Simulation summary

calcium zinc tin silicide (CaZn2SnSi) (space group I-4m2, No. 119) / SevenNet-0 (machine-learned potential) / lowest optical phonon at the zone centre (negative if imaginary): 48.93 cm⁻¹